trigonal Pt2S10Sn2Ti (P3m1), lattice parameters set to TiSn2Pt2Se10 values; mBEEF; calculated lowest direct band-gap energy E_dir 0.377 eV
monoclinic Au5Si (C2/m); PBEsol; formation energy from the elements 0.0 eV per atom
BaCuZn2 (R3m); LDA (remark: doubtful: it includes the strain energy of another functional's geometry); E − E(Cmcm) 10.98 meV atom⁻¹
trigonal BaBiO6Pt (P-31c); SevenNet-l3i5 (machine-learned potential); average volume per atom 17 Å³ per atom
Pt3S5Se (R3), on the lattice of Mo3S5Se; rev-vdW-DF2; calculated Eg 0.6 eV
rhombohedral CdCl6Si (R-3); PBEsol; modulus of rigidity (Hill average) 17.93 GPa; Hill-averaged Young's modulus 45.49 GPa; stiffness matrix element C11 50.86 GPa; stiffness matrix element C12 15.51 GPa; stiffness matrix element C13 24.13 GPa
Sn6SiGe3 (Imm2); r2SCAN; a-axis length 4.358 Å; length of lattice vector b 4.383 Å; c-axis lattice parameter 31.14 Å; density 5.351 g/cm^3; average distance from each atom to its closest neighbor 2.636 Å; smallest first-neighbour distance of silicon 2.526 Å
Sb4SSeTe4 (Cm); PET-MAD-S 1.6+D3(BJ) (machine-learned potential); K0 33 GPa
triclinic C12H16Cl2AgN4O2 (P-1); HSE06+D3(BJ); average volume per atom 10 Å³ per atom
triclinic As4GeSiZn2 (P1); PET-OMat-S (machine-learned potential); K0 59 GPa
monoclinic As2CsO8Ta (C2/m), biaxially strained by -0.5% in the (010) plane; LC-ωPBE; calculated lowest direct band-gap energy E_dir 10.78 eV
tetragonal Nb8Re (I4/mmm), 4 GPa; r2SCAN+rVV10; average volume per atom 17 Å³ per atom
LaOsSbO6 (P312); LDA; calculated Eg 0.2 eV
orthorhombic MoW (Cmm2), biaxially strained by +2% in the (001) plane; r2SCAN; mean density of states in a window of roughly ±0.2 eV centred on EF 0.501 states/eV per atom; E_strain 17.86 meV atom⁻¹; average in-plane stress (σxx + σyy)/2 (tensile > 0) 9.150 GPa
monoclinic CdMgPbSnTe4 (P2/m); BEEF-vdW (remark: doubtful: it includes the strain energy of another functional's geometry); formation energy from the elements -0.4 eV per atom
rhombohedral CaInSbSe (R3m); SevenNet-l3i5 (machine-learned potential); stiffness matrix element C44 0.34 GPa; Hill-averaged Poisson ratio 0.444